Calculated properties

Crystal & Space group & Case & Theory & γ_surf [J/m2] \\
\hline
Zn5Se4S & I-4, No. 82 & (310) slab & r2SCAN+rVV10 & 0.75 \\